Simulation summary

Q: What does r²SCAN+SOC give for NbAuAl$_{2}$ in P4/mmm, #123 (+2% biaxial strain parallel to (100))?
A: The volume is 16.4 Å³ per atom.

Task: estimate the N12 result for Cd$_{2}$Zr$_{2}$Zn in I4/mmm, #139.
Answer: volume 19.7 Å³ per atom

Q: What does PET-OMat-S (machine-learned potential) give for Co2MnFe in P4/mmm?
A: The volume is 11.7 Å³ per atom.

Q: What does PBEsol give for In$_{2}$AlN$_{3}$ in P3m1, #156 (pressurized to 5 GPa)?
A: The volume is 13.3 Å³ per atom.